DFT results

Compound, Space group, Case, Method, Remark, Result
Zr8C3N2, C2/m, "(110) surface, 16.7 Å film", HISS, doubtful: it includes the strain energy of another functional's geometry, surface formation energy 2.29 J m⁻²
(100) tetragonal BaPt2Al2 surface, P4/nmm, thickness t = 6.6 Å, DFT (PBEsol), -, work function Φ 3.44 eV
LiMgInO3, Imm2, "(010) surface, 8.6 Å film", DFT (PBEsol), -, surface formation energy 0.91 J m⁻²
(001) tetragonal ZrVGe surface, I4/mmm, thickness t = 7.2 Å, PBEsol+SOC, -, work function Φ 3.20 eV